Computed values

At the r²SCAN level, hexagonal Li<sub>3</sub>In<sub>7</sub> [P6<sub>3</sub>mc, no. 186] shows a ratio of the second-greatest to the greatest of the three principal plasma energies of 0.73, a share of sunlight that a flat surface absorbs of 14 %, a transmittance of daylight through a film 10 nm thick of 20 %, a plasmonic quality −ε1/ε2 at 300 nm of 2.34, a reflectance at 300 nm of 77 % and a contrast of the reflectance between polarisations at 300 nm of 6 points.

According to r²SCAN, rhombohedral ScTiN<sub>2</sub> [R-3m, no. 166] has a resistivity at 300 K of a square wire 8 nm wide in r2SCAN of 28.8 μΩ cm and a product of density and phonon-limited resistivity at 300 K of 74.4 μΩ cm g/cm³.

At the r2SCAN+rVV10 level, monoclinic Ba<sub>2</sub>LaAg<sub>5</sub>Se<sub>6</sub> [C2/m, no. 12] shows a density of 6.52 g/cm³, an energy above competing phases of -9 meV/atom and a cohesive energy of 4.12 eV/atom.

According to an optimally tuned hybrid (PBE-based, with a spin-orbit correction), CdZnSi2P4 [I-4] has a calculated excess of the least direct gap over the band gap, by the optimally tuned hybrid of 0.00 eV.

At the r2SCAN+rVV10 level, cubic Ba<sub>8</sub>Au<sub>4</sub>AsP<sub>3</sub> [Pm-3m, no. 221] shows a net moment of 0.00 μB/atom.

At the r2SCAN+rVV10 level, AgAt [F-43m] shows an energy of formation of -0.09 eV/atom.

According to phonons at Γ and the response to a field (r2SCAN+rVV10), orthorhombic PdSeS [P2<sub>1</sub>2<sub>1</sub>2<sub>1</sub>, no. 19] (temperature: 300, bands: hse06, carriers: electrons, doping: 19) has a static permittivity, as AMSET was given it of 14.0 and a polar phonon's effective energy of 15 meV.

According to r²SCAN, trigonal Al<sub>2</sub>Si<sub>7</sub>C<sub>7</sub>N<sub>2</sub> [P3m1, no. 156] has a shear modulus of 180 GPa and a Young's modulus of 426 GPa.

According to r2SCAN+rVV10, cubic ordered Ga<sub>0.75</sub>Al<sub>0.25</sub>Sb [P-43m, no. 215] has an energy of formation of -0.21 eV/atom.

At the r2SCAN+rVV10 level, BaBi2O4 [C2/c] shows a shear modulus of 11 GPa and a Young's modulus of 29 GPa.

At the r²SCAN level, rhombohedral CaTi<sub>2</sub>SnO<sub>6</sub> [R3, no. 146] shows a volume of 11.9 Å³/atom.

According to r²SCAN, cubic In<sub>2</sub>Bi<sub>3</sub> [I-43d, no. 220] has a volume of 32.6 Å³/atom.